Simulation summary

Formula	Case	Functional	Remark	Arrhenius activation energy of desorption of the gaseous product (250 °C) [eV]	Log10 of the rate constant of desorption of the gaseous product in s⁻¹ (250 °C)
amorphous SiO2 with 4.1 OH/nm²	reaction [C4H7O2]* + HfCl4 → Cl* + [C4H7O2]HfCl3 at a full inhibitor layer of butanoic acid (bound by nPrCOOH + OH* → C4H7O2* + H2O; 3.4 per nm²), 1.45 nm² cell, gas at 10 Pa	transition-state theory on HSE06-D3(BJ)//r2SCAN+rVV10	not checked against measurements; one patch of a glass that a learned potential made; the separated products may be too high; the slab has a lower form; with estimated vibrations	1.66	4.0